Calculated properties

gaseous GaMe2(OAc), name: (acetato)dimethylgallium | binary-encounter-Bethe (BEB) theory on Hartree-Fock orbitals with an ωB97M-V threshold (remark: this method missed its lab check) | peak total electron-impact ionization cross section 15.2 Å²
non-crystalline In-Zn oxide of metal composition In:Zn = 1:5, O atom (of a hydroxyl; neighbours Zn at 2.00 Å (which has 5 O), Zn at 2.00 Å (4 O), Zn at 2.02 Å (4 O); H at 1.022 Å; 1.02 Å from the defect) at interstitial H (charge +1; as a hydroxyl; nearest metals Zn at 2.4 Å, Zn at 2.4 Å, Zn at 2.4 Å, Zn at 2.5 Å and Zn at 2.5 Å) | LAK with a full core hole on r²SCAN geometries (remark: such values missed their lab check; a learned potential made the glass) | shift of the onset of the O K-edge absorption (relative to the same atom without the defect) 2.07 eV | shift of the centroid of the O K-edge absorption (relative to the same atom without the defect) 1.43 eV
non-crystalline Ga-Zn oxide of metal composition Ga:Zn = 1:5, O atom (bonded to 4 Zn; 2.97 Å from the defect) at an O vacancy holding one H (charge +1; as H on metal; the missing O was bonded to 1 Ga and 3 Zn; nearest metals Zn at 1.9 Å, Ga at 2.0 Å, Zn at 2.0 Å, Zn at 2.4 Å and Zn at 3.1 Å) | DFT (r2SCAN) (remark: such values missed their lab check; a learned potential made the glass; the sign means little, as η is near 1) | quadrupole coupling C_Q of ¹⁷O 1.43 MHz | field-gradient asymmetry η 0.91
monoclinic HfO2 (P21/c), Pb on Hf's site, charge -1, spin 1/2, about C1 symmetry, nucleus: Hf with 7 O at 1.99 to 2.25 Å, 3.93 Å from the atom with the most spin | hybrid DFT (HSE06) (remark: this charge is never the stable one) | net spin on the atom (in its Voronoi cell) 0.008 electrons | net d spin on the atom (in its PAW sphere) 0.008 electrons
amorphous In-Ga-Zn-O (In:Ga:Zn = 1:4:1), O atom (bonded to 1 In, 1 Ga and 1 Zn; 3.51 Å from the defect) at an O vacancy holding two H (charge +2; as one H on metal and a hydroxyl; the missing O was bonded to 2 Ga and 1 Zn; nearest metals Ga at 1.9 Å, Ga at 2.2 Å, Zn at 2.6 Å, Ga at 3.0 Å and Ga at 3.6 Å) | LAK on r²SCAN geometries (remark: such values missed their lab check; a learned potential made the glass) | quadrupole coupling C_Q of ¹⁷O 5.33 MHz
wurtzite BeO with Mg on 8.33% of the cation sites, stress-free, one quasi-random Be44Mg4O48 cell, uniform polarization reversal through the layered hexagonal structure | DFT (PBEsol) (remark: the same calculation in r2SCAN+rVV10 missed its lab check; real films switch at far lower fields) | intrinsic coercive field from the path's steepest slope (forward) 43.3 MV/cm | intrinsic coercive field from the path's steepest slope (backward) 43.4 MV/cm
elementary step CH3CH2CH2* + * → CH3CH2CH* + H* on Mo5Si3(110) with Si termination | RPBE//rev-vdW-DF2 (remark: the barrier may be too low, as DFT didn't follow the whole path) | activation barrier from the adsorbed reactant 0.83 eV
gaseous SnH2I2, name: dihydridodiiodotin | binary-encounter-Bethe (BEB) theory on G0W0 levels//ωB97X-D3(BJ) (remark: not checked against measurements) | electron-impact ionization rate coefficient (Maxwellian electrons, kT = 2 eV) 8.1e-16 m³/s | electron-impact ionization rate coefficient (Maxwellian electrons, kT = 3 eV) 6e-15 m³/s | electron-impact ionization rate coefficient (Maxwellian electrons, kT = 5 eV) 3.4e-14 m³/s | electron-impact ionization rate coefficient (Maxwellian electrons, kT = 10 eV) 1.5e-13 m³/s
single adsorbed Sb atom on θ-TaN(0001) bearing a full NH layer at the next N positions | transition-state theory on RPBE with rev-vdW-DF2's prefactor (remark: the same calculation in r2SCAN+rVV10 missed its lab check on barriers; it may desorb before it hops; an idealized termination) | rate per path of hopping in the easiest direction (25 °C) 1.4e+06 s⁻¹ | rate per path of hopping in the easiest direction (100 °C) 2.5e+07 s⁻¹ | rate per path of hopping in the easiest direction (250 °C) 6.2e+08 s⁻¹ | rate per path of hopping in the easiest direction (400 °C) 3.7e+09 s⁻¹
monoclinic ZrO2 (P21/c), Se on O's site, on the O site with 3 Zr neighbours at a mean 2.09 Å, net spin 1 μB at charge +1 and 0 μB at charge 0 | DD-r²SCAN (remark: it has rearranged away from the named sites; one charge is never the lowest (negative U); such barriers missed their lab check, and real ones can be far lower) | Marcus capture barrier (electron capture at charge +1) 1.42 eV
AlN, point defect Co_{Al}, total magnetic moment 5 μB for q = +1 and 4 μB for q = 0 | HISS (remark: this method missed its lab check) | transition level above valence band (+1/0) 0.62 eV | transition level below conduction band (+1/0) 5.99 eV
adsorbed Fe monomer at a type-B step (triangular microfacet) on Ir(111) | RPBE (remark: the same calculation in r2SCAN+rVV10 missed its lab check on metal adatoms) | adsorption energy at the step's foot, from the free atom (negative if bound) -4.492 eV